Calculated properties

CoFe₂Ni₃ (Cm); DFT (PBEsol); D(E) averaged from about 0.2 eV below to about 0.2 eV above E_F 0.972 states/eV per atom; spin polarization ratio near the Fermi energy -66.02 %; maximum local spin moment 2.570 μB
SrCaPt2Al6 (Amm2); HSE06 hybrid DFT; D(E) averaged from about 0.2 eV below to about 0.2 eV above E_F 0.348 states/eV per atom
zinc-blende tungsten carbide; r2SCAN meta-GGA; D(E) averaged from about 0.2 eV below to about 0.2 eV above E_F 0.533 states/eV per atom; mean carrier speed at the Fermi energy 4.411 10⁵ m/s; energy relative to the P4/nmm phase 220.4 meV per atom
Mo2N (P42/mnm), on the lattice of V2N; r2SCAN-L; D(E) averaged from about 0.2 eV below to about 0.2 eV above E_F 0.568 states/eV per atom
CuIn₂Pd (P6̄m2); r2SCAN meta-GGA; D(E) averaged from about 0.2 eV below to about 0.2 eV above E_F 0.427 states/eV per atom
Co5In2Ni (R3m), -2% biaxial strain in the (10-10) plane; HISS (remark: doubtful: the cells may be in different spin or electronic states, so their differences needn't come from the stated change); D(E) averaged from about 0.2 eV below to about 0.2 eV above E_F 0.228 states/eV per atom; spin polarization ratio near the Fermi energy -7.50 %; maximum local spin moment 2.458 μB
PtFe5 (C2/m), spins ferromagnetic; DFT-LDA; D(E) averaged from about 0.2 eV below to about 0.2 eV above E_F 0.954 states/eV per atom; spin polarization ratio near the Fermi energy -21.52 %; maximum local spin moment 2.625 μB
CuGe₂ (C2/m); DFT (PBEsol); D(E) averaged from about 0.2 eV below to about 0.2 eV above E_F 0.369 states/eV per atom
VCrGaC (P63mc); DFT-LDA; D(E) averaged from about 0.2 eV below to about 0.2 eV above E_F 0.723 states/eV per atom
Ga₄Mn₅Zn (P4/mmm), (001) biaxial strain, ε_∥ = +2.4%, ε_⊥ = 0; SOGGA11; D(E) averaged from about 0.2 eV below to about 0.2 eV above E_F 0.581 states/eV per atom; spin polarization ratio near the Fermi energy -32.68 %; maximum local spin moment 2.517 μB
CdSSn (P3m1); MS2; D(E) averaged from about 0.2 eV below to about 0.2 eV above E_F 0.332 states/eV per atom; mean carrier speed at the Fermi energy 7.825 10⁵ m/s
AgAuHf (I4mm); r2SCAN meta-GGA; D(E) averaged from about 0.2 eV below to about 0.2 eV above E_F 0.506 states/eV per atom; mean carrier speed at the Fermi energy 2.523 10⁵ m/s
Al₂GaHf₂W (C2/m); DFT (PBEsol); D(E) averaged from about 0.2 eV below to about 0.2 eV above E_F 0.621 states/eV per atom
InSbSn (R3m); DFT (PBEsol); D(E) averaged from about 0.2 eV below to about 0.2 eV above E_F 0.427 states/eV per atom
C₄Hf₂ScV (P2/m), -1.5% (010) biaxial strain; r2SCAN meta-GGA; D(E) averaged from about 0.2 eV below to about 0.2 eV above E_F 0.169 states/eV per atom; average in-plane stress (tensile positive) -8.491 GPa
Ge₄Ni₂TaZr (P4mm); DFT-LDA; D(E) averaged from about 0.2 eV below to about 0.2 eV above E_F 0.755 states/eV per atom
Ge₃SSe₂ (Amm2), +1.6% (001) biaxial strain; DFT-LDA; D(E) averaged from about 0.2 eV below to about 0.2 eV above E_F 0.069 states/eV per atom
FeNi₄Pd₄ (C2/m), +2% (100) biaxial strain; EV93; D(E) averaged from about 0.2 eV below to about 0.2 eV above E_F 1.133 states/eV per atom; spin polarization ratio near the Fermi energy -76.52 %; maximum local spin moment 3.197 μB
NbCr2Se5S (Cm), +0.5% uniaxial strain along [010]; r2SCAN+rVV10; D(E) averaged from about 0.2 eV below to about 0.2 eV above E_F 0.307 states/eV per atom; spin polarization ratio near the Fermi energy 38.57 %; maximum local spin moment 2.891 μB
MnCo2Ge (Fm-3m), +2% biaxial strain in the (111) plane; HSE06 hybrid DFT; D(E) averaged from about 0.2 eV below to about 0.2 eV above E_F 0.598 states/eV per atom; spin polarization ratio near the Fermi energy -48.74 %; maximum local spin moment 3.744 μB; strain energy E_s 4.698 meV per atom; average in-plane stress (tensile positive) 3.149 GPa [observed: unstrained MnCo2Ge (L21, Fm-3m): ordered moment 3.6 μB (for Mn)]
Ba₂IrN₆ (Fm3̄m), using the Ba₂IrO₆ cell parameters; SCAN; D(E) averaged from about 0.2 eV below to about 0.2 eV above E_F 1.213 states/eV per atom
NbSeSi (P4/nmm), -0.8% (001) biaxial strain; r2SCAN+D3(BJ); D(E) averaged from about 0.2 eV below to about 0.2 eV above E_F 0.392 states/eV per atom; strain energy E_s 2.090 meV per atom; average in-plane stress (tensile positive) -2.236 GPa
IrRu₈ (I4/mmm); r2SCAN meta-GGA; D(E) averaged from about 0.2 eV below to about 0.2 eV above E_F 0.999 states/eV per atom; arithmetic mean of the Voigt and Reuss shear moduli 216.0 GPa; E_VRH 534.5 GPa; elastic constant C11 665.9 GPa; elastic constant C12 113.3 GPa; elastic constant C13 238.7 GPa
LaSi₂SrZn₂ (P3̄m1), +2.25% (0001) biaxial strain; WC; D(E) averaged from about 0.2 eV below to about 0.2 eV above E_F 0.415 states/eV per atom; strain energy E_s 10.38 meV per atom; average in-plane stress (tensile positive) 3.197 GPa
CN₂V₃W (Imm2), +2.4% (010) biaxial strain; DFT (PBEsol); D(E) averaged from about 0.2 eV below to about 0.2 eV above E_F 0.638 states/eV per atom; strain energy E_s 24.84 meV per atom; average in-plane stress (tensile positive) 16.00 GPa
Ti3Mo4 (I4/mmm), +1.6% biaxial strain in the (001) plane, other dimensions held; r2SCAN meta-GGA; D(E) averaged from about 0.2 eV below to about 0.2 eV above E_F 1.026 states/eV per atom; strain energy E_s 11.36 meV per atom; average in-plane stress (tensile positive) 6.891 GPa
TaSn2 (P6422); DFT (PBEsol); D(E) averaged from about 0.2 eV below to about 0.2 eV above E_F 0.504 states/eV per atom; arithmetic mean of the Voigt and Reuss shear moduli 75.25 GPa; E_VRH 189.0 GPa; energy relative to the Fddd phase 100.6 meV per atom; polycrystalline Poisson's ratio ν (Hill average) 0.256; longitudinal wave speed c_L in a polycrystal 4.473 km s⁻¹
NdNiO₂ (P4/mmm); LDA (VWN); D(E) averaged from about 0.2 eV below to about 0.2 eV above E_F 2.619 states/eV per atom; mean carrier speed at the Fermi energy 0.669 10⁵ m/s; spin polarization ratio near the Fermi energy 90.74 %; maximum local spin moment 3.076 μB
Sc5Pt4Li (P4/mmm); DFT (PBEsol); D(E) averaged from about 0.2 eV below to about 0.2 eV above E_F 0.697 states/eV per atom
PtV₈ (I4/mmm); DFT (PBEsol); D(E) averaged from about 0.2 eV below to about 0.2 eV above E_F 1.011 states/eV per atom; arithmetic mean of the Voigt and Reuss shear moduli 73.66 GPa; E_VRH 198.4 GPa; elastic constant C11 345.4 GPa; elastic constant C12 153.0 GPa; elastic constant C13 161.8 GPa
GeMnZr (P6̄2m), magnetic ordering: UUD; DFT-LDA (remark: doubtful: it relaxed to a cell whose proportions differ from the given one's by over 8%); D(E) averaged from about 0.2 eV below to about 0.2 eV above E_F 0.597 states/eV per atom; maximum local spin moment 0.000 μB
RuSiZr (P6̄2m), +4.5% uniaxial deformation along [112̄0]; DFT-LDA; D(E) averaged from about 0.2 eV below to about 0.2 eV above E_F 0.530 states/eV per atom